Zn2SnO4 (zinc orthostannate) in P4122, No. 91, zirconium on the tin site; r2SCAN; net atomic charge of Zr from Bader analysis, defect charge state 0: 2.65 e
ordered Ga0.875Al0.125As in F-43m, No. 216, zirconium on the gallium site, ordered alloy, 24g site, 4 As neighbours at a mean 2.46 Å; r2SCAN; net atomic charge of Zr from Bader analysis, defect charge state +1: 1.78 e; net atomic charge of Zr from Bader analysis, defect charge state 0: 1.60 e